First-principles data

Q: What does r²SCAN give for Sb substituting for S in a sheet of SnSSe (1 in 12) (remark: doubtful)?
A: The electron affinity is 5.7 eV.

Task: estimate the HSE result for a (010)-cut slab of MoRuNi (approximately 8 Å thick, indexed in the ordered unit cell, with Cu on the outermost Ni sites).
Answer: work function φ 4.7 eV

Task: estimate the r²SCAN result for Hg4Zn4SeSTe6 in P1, No. 1.
Answer: ΔH_mix relative to Hg2Zn2STe3 (Cm) and Hg2Zn2SeTe3 (Cm) 0.002 meV/atom

Task: estimate the r²SCAN result for gallium on the boron site in Mg2B in P-3m1, No. 164 (1-in-18 replacement).
Answer: N(E) within ~0.4 eV of E_F 0.291 states/eV per atom

Task: estimate the GGA-PBEsol result for Ca2Pt4AgGa3 in P-4m2, No. 115.
Answer: N(E) within ~0.4 eV of E_F 0.366 states/eV per atom

Task: estimate the r²SCAN result for Cr substituting for Mn (next to 4 Fe, 4 Mn and 4 Ni) in Mn3Fe3PtNi in P4mm (1 in 12) (remark: doubtful).
Answer: N(E) within ~0.4 eV of E_F 0.567 states/eV per atom, electron spin polarization in an energy window around E_F -57.97 %, total magnetization of the cell 50.72 μ_B and highest spin moment of any atom 3.847 μ_B

Task: estimate the HSE result for Ga3NPSb(11-20) in P3m1, No. 156 (film thickness 5.6 Å).
Answer: computed band gap E_g 1.0 eV

Task: estimate the HSE result for SrAg2InGa(010) in Imm2, No. 44 (film thickness 8.9 Å) (remark: doubtful: it includes the strain energy of another functional's geometry).
Answer: specific surface energy 0.7 J/m2

Q: What does HSE give for CdHg2Te3(110) in F222, No. 22 (film thickness 4.5 Å)?
A: The computed band gap E_g is 0.0 eV.

Task: estimate the HSE result for a neutral niobium vacancy (site 2 of 2) in MgZrNb2O8 in P2, No. 3 (48-atom supercell, elemental reference states).
Answer: formation energy E_f 18.3 eV

Q: What does GGA-PBEsol give for LaIr2CoAl4 in R-3m, No. 166?
A: The N(E) within ~0.4 eV of E_F is 0.433 states/eV per atom.

Q: What does r2SCAN+SOC give for a neutral Sb-on-Pd antisite (site 1 of 4) in Nb2Pd9Sb in P4/mmm (24-atom cell, from the pure elements) (remark: doubtful: it includes the strain energy of another functional's geometry)?
A: The formation energy E_f is 2.1 eV.

Task: estimate the WC result for the neutral indium self-interstitial in La2Pd3InSn4 in P-4m2, No. 115 (30 atoms per supercell).
Answer: N(E) within ~0.4 eV of E_F 0.422 states/eV per atom

Q: What does GGA-PBEsol give for Li2SiGe3As6 in P1, No. 1?
A: The N(E) within ~0.4 eV of E_F is 0.117 states/eV per atom, the Hill-averaged shear modulus G_H is 22.37 GPa, the Young's modulus (Voigt–Reuss–Hill average) is 58.15 GPa, the highest Gamma-point phonon wavenumber of the calculated cell is 431.9 cm^-1, the ΔH_mix relative to LiGe2As3 (Imm2) and LiSi2As3 (Imm2) is -0.138 meV/atom and the Poisson's ratio (Hill) is 0.300.

Q: What does MACE-MPA-0+D3(BJ) (machine-learned potential) give for SrCaZr2O6 in I-42m?
A: The average volume per atom is 14 Å³ per atom.

Q: What does GGA-PBEsol give for platinum on the rhodium site (site 1 of 3) in Sr2Rh4CuSb3 in C222, No. 21 (1-in-12 replacement)?
A: The substitution energy is 0.1 eV.

Task: estimate the GGA-PBEsol result for Bi substituting for Sn in BeSnPAs in I212121 (1 in 10) (remark: doubtful: the moment doesn't fit the electron count, so bands are partly filled on this k-mesh).
Answer: total magnetization of the cell 0.852 μ_B and highest spin moment of any atom 0.083 μ_B

Q: What does r2SCAN+D3(BJ) give for HfTi2SiO8(010) in Cmm2, No. 35 (film thickness 9.7 Å)?
A: The specific surface energy is 1.3 J/m2.

Q: What does r2SCAN+D3(BJ) give for a two-dimensional crystal of PdCuBr6 in C2/m, No. 12 (1 ML)?
A: The highest spin moment of any atom is 0.500 μ_B.

Task: estimate the MS2 result for Ta4Cr7Mo in C2221, No. 20 (middle pair).
Answer: N(E) within ~0.4 eV of E_F 0.961 states/eV per atom

Q: What does PET-OMat-S (machine-learned potential) give for Fe3CoNi6 in P21/m, No. 11?
A: The B_0 is 169 GPa.

Q: What does GGA-PBEsol give for Ag3Cu in R-3m, No. 166?
A: The θ_D from elastic constants is 255.6 K.

Q: What does HSE give for CrPd14Ag in P4/mmm, No. 123?
A: The N(E) within ~0.4 eV of E_F is 0.612 states/eV per atom, the electron spin polarization in an energy window around E_F is -56.54 % and the highest spin moment of any atom is 3.633 μ_B.

Q: What does LDA give for Al2GaP2As(010) in Imm2, No. 44 (film thickness 7.8 Å)?
A: The ionization potential is 5.6 eV.

Task: estimate the r²SCAN result for a neutral tungsten vacancy (site 3 of 3) in W7Mo5 in Cmmm, No. 65 (24-atom host supercell, W-rich regime).
Answer: formation energy E_f 3.5 eV

Q: What does r2SCAN+D4 give for BaBePH(11-20) in P3m1, No. 156 (film thickness 17.9 Å)?
A: The electron affinity is 2.1 eV.

Q: What does HSE12s give for platinum on the titanium site in GdFeO3-type YTiO3 (1-in-8 replacement) (remark: doubtful: the moment doesn't fit the electron count, so bands are partly filled on this k-mesh)?
A: The computed width of the largest electronic gap close to E_F is 1.204 eV, the computed E_LUMO − E_HOMO is 0.000 eV, the total magnetization of the cell is 5 μ_B and the highest spin moment of any atom is 0.749 μ_B.
Experimentally, undoped YTiO3 (orthorhombic perovskite, Pnma) has a band gap of 1.0 eV (Mott gap).

Q: What does r2SCAN+SOC give for mercury on the indium site in Ca5In2 in C2/c, No. 15 (1-in-8 replacement) (remark: doubtful: it includes the strain energy of another functional's geometry)?
A: The substitution energy is 0.2 eV.

Q: What does GGA-PBEsol give for a neutral silicon vacancy (next to 2 Ni and 1 Si) in Sr2NiSi3 in Pmm2, No. 25 (24 atoms per supercell)?
A: The N(E) within ~0.4 eV of E_F is 0.435 states/eV per atom.

Task: estimate the HSE result for selenium on the iodine site (next to 1 Bi, 4 I, 4 O and 4 Y) in a sheet of YBiO2I2 (1-in-8 replacement) (remark: doubtful).
Answer: electron affinity 6.0 eV

Q: What does GGA-PBEsol give for the neutral silicon self-interstitial in Y2Ru3RhSi4 in P-4m2, No. 115 (30 atoms per supercell)?
A: The N(E) within ~0.4 eV of E_F is 0.435 states/eV per atom.

Q: What does HSE give for the neutral selenium self-interstitial in Sc2Se3 in P-31c, No. 163 (40-atom host supercell, Se-rich regime) (remark: doubtful: it includes the strain energy of another functional's geometry)?
A: The formation energy E_f is 1.6 eV.